DFT results

SiF4 adsorbed on Si(111), with one Cl on each top Si atom, coverage 0.87 per nm², intact
functional: r2SCAN+rVV10
net QTAIM charge of the adsorbate: -0.01 e
adsorption-induced vacuum level shift: 0.02 eV

gas-phase dissociative ionization e⁻ + P(NEtMe)2(OH) → P(NEtMe)2 + OH⁺ + 2 e⁻
functional: ωB97M-V//ωB97X-D3(BJ)
remark: not checked against measurements
thermodynamic energy threshold E_thr at 0 K: 17.16 eV

a-Ga-Zn-O (cation ratio Ga:Zn = 5:1), Ga atom (bonded to 4 O; 3.94 Å from the defect) (the lower in coupling of 2 such) at an O vacancy (charge +2; the missing O was bonded to 3 Ga; nearest metals Ga at 2.1 Å, Ga at 2.6 Å, Ga at 2.7 Å, Ga at 2.9 Å and Ga at 3.8 Å)
functional: r²SCAN
remark: such values missed their lab check; a learned potential made the glass; includes a lasting rearrangement of the glass
⁷¹Ga quadrupole coupling constant (C_Q): 15.0 MHz
quadrupole asymmetry parameter η: 0.65

a-Ga-Zn-O (cation ratio Ga:Zn = 2:1), O atom (bonded to 1 Ga and 3 Zn; to 1 Ga and 2 Zn without the defect; 3.43 Å from the defect) at interstitial H (charge -1; as H on metal; nearest metals Ga at 1.6 Å, Zn at 2.1 Å, Ga at 2.3 Å, Ga at 2.9 Å and Ga at 3.1 Å)
functional: r²SCAN
remark: not checked against measurements; a learned potential made the glass; usually not the lowest form at this charge; includes a lasting rearrangement of the glass; without the cell's charged background, about 0.2 eV higher per unit of positive charge; with the core hole its sign may differ
initial-state chemical shift of the O 1s binding energy from its mean in the defect-free film: -0.02 eV
ΔEB(O 1s, initial state) with respect to the same site in the defect-free cell: 0.05 eV

amorphous Si2N2O surface bearing 1.7 NH2 groups, 3.4 OH groups and 3.4 NH groups per square nanometer, etch step (*N)(*O)2Si(NH2) + H2O(g) → (*N)(*O)2Si(OH) + NH3(g) (H2O replacing NH2), at the Si atom initially bonded to two O (1.63, 1.64 Å) and two N (1.71, 1.72 Å), 1.71 Å bond cleaved, 1.18 nm² surface cell
functional: transition-state theory on HSE06-D3(BJ)//r2SCAN+rVV10
remark: r2SCAN+rVV10 missed its lab check on barriers; its edge-sharing tetrahedra may be unusually reactive; one patch of a glass that a learned potential made; one site of one small amorphous model; the surface is metastable, as it has a lower form
log base 10 of the number of barrier crossings per second per open site from the gas at 250 °C and 1 Torr: -4.1
log base 10 of the number of barrier crossings per second per open site from the gas at 600 °C and 1 Torr: -1.8
log10(k/s⁻¹) for barrier crossing from the adsorbed state at 25 °C: -10.1
log10(k/s⁻¹) for barrier crossing from the adsorbed state at 250 °C: -0.2
log10(k/s⁻¹) for barrier crossing from the adsorbed state at 600 °C: 5.0

lone Bi adatom at a square-microfaceted A step on Au(111)
functional: r2SCAN+rVV10
remark: this method missed its lab check on barriers
energy barrier for adatom hops across the upper terrace: 0.147 eV
Ea for hopping along the step foot: 0.525 eV
step-down diffusion barrier via the hopping mechanism, relative to the upper-edge site: 0.469 eV
Ehrlich–Schwöbel barrier via hopping (saddle-point energy at the step minus that on the terrace): 0.111 eV
step-descent barrier by exchange, from the upper step edge: 0.067 eV
Schwoebel barrier for exchange at the step edge (descent saddle less terrace saddle): -0.291 eV

clean Si0.5Ge0.5(100)-p(2×2) with buckled dimers, etch step NF3(g) → F (on 1 Si) + NF2 (on 1 Ge) (NF3 breaking its N-F bond), periodic slab with a lateral area of 1.22 nm²
functional: HSE06-D3(BJ)//r2SCAN+rVV10
remark: not checked against measurements; one random arrangement of the alloy
intrinsic activation barrier (referenced to the adsorbed reactants): 0.27 eV
barrier height relative to the separated reactants: 0.11 eV
Ea,rev: 4.01 eV
overall activation barrier ΔE‡ (largest uphill difference between any state and a subsequent one): 0.27 eV

initially clean α-MoO3(010) surface after adsorption of 10.8 HBr molecules per nm², removal of one surface atom as H2O(g), lateral cell area of 1.29 nm²
functional: r2SCAN+rVV10
remark: not checked against measurements; a rebuilt layer, which a real surface needn't reach; an upper bound; the slab may be too thin
energy cost of removal at the easiest site found, with any ligands abstracted from the surface: 0.99 eV

WSi2 in I4/mmm, No. 139, freestanding (110) thin film (t = 1.14 nm), 5 atomic layers thick, top surface covered by an ordered nitrogen overlayer at 5.6 atoms nm⁻²
functional: PBEsol on rescaled r2SCAN geometries
remark: not checked against measurements
adsorption energy per N atom relative to ½ N2 (negative = bound, no ZPE): -0.63 eV

a-SiBCN (8 at.% H, Si28B24N54C8H10 supercell), reaction B-C + HBr → B-Br + H-C of one molecule with one B-C bond, at one 1.72 Å B–C bond selected for a low transition-state energy, attacked B coordinated by 1 N and 2 C, leaving C by 4 B at 87°, 109° and 119° to that bond
functional: r2SCAN+rVV10
remark: the glass is a bond-switching model; this glass's gap and easiest reactions may be those of defects; the molecule splits at another bond first
ΔZPE of reaction (vs. free molecule + bare glass): 0.15 eV

inward S diffusion step at the RhAl(110) surface terminated by Al and Rh, S coverage 1.3 nm⁻², inward, lowest-energy surface site → lowest-energy site at 2.15–4.3 Å depth
functional: BEEF-vdW + harmonic transition-state theory on rescaled rev-vdW-DF2 geometries and vibrations
remark: not checked against measurements; the saddle leads to a state with a displaced host atom
log10 k (k in s⁻¹) at 200 °C: -54.2
log10 k (k in s⁻¹) at 300 °C: -42.6
log10 k (k in s⁻¹) at 400 °C: -34.4

the reaction SiH2Cl2* → SiH2Cl* + Cl* on Si-terminated TaSi2(10-12) precovered with 6.5 I per nm², 1.53 nm² cell
functional: r2SCAN+rVV10//rev-vdW-DF2
remark: not checked against measurements; the surface itself rearranges; an adsorbed state may be short-lived; it may split as it lands; the search may have missed a lower arrangement of the layer
reaction energy relative to isolated adsorbed species, without coadsorbate interactions: 1.38 eV